Simulation summary

Within GGA-PBEsol, cubic trilithium bismuthide [Fm$\bar{3}$m, #225] (+2.4% biaxial strain in the (001) plane, other dimensions held) is found to have a lowest optical phonon at the zone centre (negative if imaginary) of 146.7 cm⁻¹.
Within GGA-PBE, ordered Sc$_{0.5}$In$_{0.25}$Al$_{0.25}$N [Cm, #8] (at 2.5 GPa) is found to have a lowest optical phonon at the zone centre (negative if imaginary) of 147.4 cm⁻¹ and a mean electronic relative permittivity of 8.671.
Mn$_2$FeNi$_3$ intermetallic [Pmmm, #47] was studied in PET-OMat-S (machine-learned potential), where its lowest optical phonon at the zone centre (negative if imaginary) equals 112.5 cm⁻¹.
Within PET-MAD-S 1.6 (machine-learned potential), a sheet of ordered Zn$_{0.5}$Hg$_{0.5}$Br$_2$ (+2.4% biaxial strain in its plane) is found to have a lowest optical phonon at the zone centre (negative if imaginary) of 33.86 cm⁻¹.